First-principles data

Sc2PtCuAl4 (space group Amm2) | r2SCAN | imaginary part of the dielectric constant due to interband transitions at 0.5 eV 28 | imaginary part of the dielectric constant due to interband transitions at 0.75 eV 27 | imaginary part of the dielectric constant due to interband transitions at 1 eV 32 | imaginary part of the dielectric constant due to interband transitions at 1.25 eV 36 | imaginary part of the dielectric constant due to interband transitions at 1.5 eV 33 | imaginary part of the dielectric constant due to interband transitions at 2 eV 22
monoclinic Y2RuSn2 (space group C2/m, no. 12) | r2SCAN | imaginary part of the dielectric constant due to interband transitions at 3 eV 12 | imaginary part of the dielectric constant due to interband transitions at 5 eV 8.7